Computed values

[PBEsol] K2CaCl4 [C2/m]: enthalpy of formation = -2.2 eV atom⁻¹